First-principles data

PBEsol predicts that the rhombohedral TlRuF₆(112̄0) surface [No. 166] (thickness t = 3.9 Å) has a net moment of 0.38 μB/atom. PBEsol gives Bi4S5Se [C2/m] an energy of formation of -0.31 eV/atom. r2SCAN+rVV10 gives wurtzite-stannite copper cadmium tin sulphide a computed widest gap near the Fermi level of 0.577 eV and a computed gap between filled and empty levels of 0.333 eV. Experiment gives Cu2CdSnS4 (tetragonal, I-42m) a band gap of 1.4 eV. HISS gives the rhombohedral HfSrP₂(112̄0) surface [No. 160] (thickness t = 9.6 Å) an electron affinity of 3.26 eV. PBEsol gives the orthorhombic CoGeTe(001) surface [No. 61] (thickness t = 11.0 Å) an ionization energy of 4.87 eV. BLYP+D3 gives the monoclinic CdK₂SbH(010) surface [No. 11] (thickness t = 7.2 Å) an ionization energy of 2.65 eV. HSE06 gives LaAuS2 [R-3m] a lattice constant a of 4.457 Å, a lattice constant c of 21.74 Å, a density of 5.327 g/cm³ and a mean distance to the nearest neighbour of 2.439 Å. mBEEF predicts that the hexagonal TiHfN₂(112̄0) surface [No. 194] (thickness t = 4.6 Å) (remark: doubtful: it includes the strain energy of another functional's geometry) has a surface energy of 2.55 J/m2. r²SCAN gives Si_Ti⁰ (next to 8 Si and 4 Ti) in monoclinic V₂Ti₃ZrSi₆ [No. 6] (supercell size: 24 atoms, reference: pure elements) a defect formation energy of 2.03 eV. LDA gives Zn_Al (13-fold site) in hexagonal Al₉Mn₃Si [No. 194] (substituted fraction x = 1/18) (remark: doubtful: the moment doesn't fit the electron count, so bands are partly filled on this k-mesh) a computed gap between filled and empty levels of 0.000 eV. TM gives the orthorhombic InY₂N(001) surface [No. 63] (thickness t = 9.6 Å) (remark: doubtful: it includes the strain energy of another functional's geometry) a surface energy of 1.17 J/m2. HSE06 gives Sc_Sr (site 1 of 2) in alpha-strontium metasilicate [No. 15] (substituted fraction x = 1/6) a computed widest gap near the Fermi level of 5.329 eV, a computed gap between filled and empty levels of 1.056 eV, a net spin moment of the cell of 1 μB and a largest spin moment on one atom of 0.640 μB. PBEsol gives monoclinic Sn₆S₂SeTe₃ [No. 12] (remark: without LO-TO splitting) a top optical phonon of 153 cm-1. r²SCAN predicts that the tetragonal Co₃Fe₂Mn(101) surface [No. 123] (thickness t = 10.7 Å) has a work function of 3.98 eV. r²SCAN gives S_Te⁰ (next to 4 Cd) in monoclinic Cd₅PbS₃Te₃ [No. 8] (supercell size: 36 atoms, reference: pure elements) a defect formation energy of -0.25 eV. PET-OMat-S (machine-learned potential) gives tetragonal PdNi₃Rh₈Ti₄ [No. 139] a volume of 13.7 Å³/atom. HSE12s+SOC gives the (110) surface of Hf2VC3 [I4/mmm] (4.5 Å film) (remark: doubtful) a work function of 3.12 eV. MACE-MPA-0 (machine-learned potential) gives rhombohedral Ni₅Pd₃ [No. 166] a bulk modulus of 189 GPa. MN12-SX gives Zr2Te5S [Pm] a computed band gap of 0.00 eV. HLE17 gives a neutral H interstitial in NiRhF6 [P312] (24-atom cell) a net spin moment of the cell of 7.998 μB and a largest spin moment on one atom of 1.721 μB. HSE06 predicts that trigonal Cd₃MgS₃Se [No. 156] has a computed smallest direct gap of 2.008 eV. SG4 gives La_Sc (7-fold site) in rhombohedral Ir₃Sc₄ [No. 166] (substituted fraction x = 1/16) a density of states within about 0.4 eV of the Fermi level of 0.486 states/eV per atom. r²SCAN gives Hg_Al (site 1 of 2) in triclinic Al₃Ba₂ [No. 2] (substituted fraction x = 1/18) a substitution energy of -0.43 eV. r²SCAN predicts that trigonal AgLaSe₂O₈ [No. 164] (remark: doubtful: two programs disagree under PBEsol) has a hole mass (harmonic mean over directions) of 4.931 m_e.